Calculated properties

In5P3S3 [Pmm2] by TM (remark: doubtful: it includes the strain energy of another functional's geometry) → formation enthalpy -0.3 eV atom⁻¹
As3Cd2Ge2P [No. 5] by PET-MAD-S 1.6+D3(BJ) (machine-learned potential) → incompressibility 66 GPa
CaHSbZn (11-20) surface [No. 166], 8.6 Å thick by r2SCAN meta-GGA → calculated E_g 1.5 eV
NbRb3Se3Te [No. 160], neutral vacancy on the niobium sublattice (VNb), 32-atom simulation cell by HSE06 hybrid DFT → average outward displacement of the defect's nearest neighbors -0.499 Å, maximum atomic displacement in the host lattice 2.405 Å
Al5Rh [No. 140] by r²SCAN+SOC → DOS near E_F (about ±0.4 eV) 0.289 states/eV per atom
Sr2CoNbO6 [Fm-3m] by M06 → calculated max. energy gap near E_F 4.399 eV, calculated energy gap between occupied and unoccupied states 4.399 eV
Ag2GeSSe2 (100) surface [No. 36], 18.2 Å thick by HISS (remark: doubtful: this k-mesh is coarse for a metal) → IP 6.3 eV
AgH3NBr [P21/m], (010) surface, 11.8 Å film by PET-OMat-S (machine-learned potential) → surface formation energy 0.1 J m⁻²
Nb2V2C3 [R3m] by r²SCAN-L → DOS near E_F (about ±0.4 eV) 0.592 states/eV per atom
AsCrSe [No. 29], neutral vacancy on the chromium sublattice (VCr), 24-atom simulation cell by AM05 → M_tot per cell 18 μB, maximum local spin moment 2.967 μB
O6OsRuSr [No. 149] by HSE06 hybrid DFT (remark: doubtful) → net spin moment 0.0 μB per atom
Fe2Si [P4/mmm], (110) surface, 7.8 Å film by DFT (PBEsol) → work function 5.0 eV
PS4Sc5 [No. 71] by optB88-vdW (remark: doubtful: it includes the strain energy of another functional's geometry) → formation enthalpy -2.1 eV atom⁻¹
CuInNi2 [No. 119] by DFT (PBEsol) → elastic-constant Debye temperature T_D 330.1 K
Ta2O5 [Cmmm], neutral Ta interstitial, 28-atom cell, Ta-rich by MACE-MPA-0 (machine-learned potential) → formation energy 3.6 eV
Ni5SSeSi [No. 63] by SevenNet-0 (machine-learned potential) (remark: doubtful: it includes the strain energy of another functional's geometry) → enthalpy of mixing ΔH_mix from the I4/mmm end members Ni5SiSe2 and Ni5SiS2 6.345 meV atom⁻¹